Computed values

1. ScTiPd2 (P4/mmm), (110) surface, 6.7 Å film: PET-OMat-S (machine-learned potential) surface formation energy 1.17 J/m²
2. Ta2W5MoN8 (#1), neutral Va_W defect (site 2 of 5), supercell size: 32 atoms, reference: pure elements: MS0 (remark: doubtful: it includes the strain energy of another functional's geometry) defect formation energy -2.36 eV
3. NaAg2AlF6 (#148), Pb_Na defect, substituted fraction x = 1/4: OFR2 calculated widest band gap in the vicinity of the Fermi level 2.351 eV, calculated ε(lowest unoccupied) − ε(highest occupied) 0.000 eV
4. (001) V3Mo surface (#63), 6.4 Å thick: vdW-DF3-opt2 (remark: doubtful: it includes the strain energy of another functional's geometry) surface formation energy 2.87 J/m²
5. (110) La3Ag4Sn2Ge2 surface (#12), 19.4 Å thick: HSEsol D(E) averaged from about 0.2 eV below to about 0.2 eV above EF 0.337 states/eV per atom
6. PdPt11Te6 (#8), intermediate pair: r²SCAN (remark: doubtful: the cells may differ in a second way, such as a distortion that only some of them made, so their differences needn't come from the stated change) E(pair) − E(isolated defects) 0.246 eV
7. beta-FeSO4, neutral H_i defect, 48 atoms per supercell: r²SCAN total spin moment ms of the cell 31 Bohr magnetons, largest single-site spin moment (m_max) 3.498 Bohr magnetons
8. (100) Fr4TlBr5 surface (#79), 11.3 Å thick: r²SCAN CBM depth below vacuum 1.12 eV
9. Sr2AgGa3Ge4 (C222), Zn substituting for Ge (site 1 of 3), 1 in 12: r²SCAN cell parameter along the c axis 10.32 Å, mean dopant-site bond length (CN = 4) 2.568 Å, ΔV_atom/V_atom -0.816 %
10. (001) RhTaO4 surface (#13), 10.2 Å thick: MACE-MPA-0 (machine-learned potential) surface formation energy 1.18 J/m²
11. Mg3ZnAl3 (#176): DFT-LDA (remark: doubtful) D(E) averaged from about 0.4 eV below to about 0.4 eV above EF 0.371 states/eV per atom
12. SrMgTiPt2 (#119): r²SCAN ΔHf -0.82 eV per atom
13. (100) WTiSiGe3 surface (#5), 6.3 Å thick: r²SCAN nearest-neighbor distance averaged over all atoms 2.571 Å, film thickness t from the outermost nuclear positions 4.786 Å, minimum distance between any two atoms 2.475 Å
14. Ta2CrWN2 (#99): GGA-PBEsol S-wave velocity of the polycrystalline material 3.541 km s⁻¹, Debye temperature from elastic constants 518.9 K
15. K4AgCl5 (#79): GGA-PBEsol lowest optical phonon frequency at Γ (imaginary shown as negative) 39.63 cm⁻¹
16. CaC6 (#194): optB88-vdW D(E) averaged from about 0.4 eV below to about 0.4 eV above EF 0.220 states/eV per atom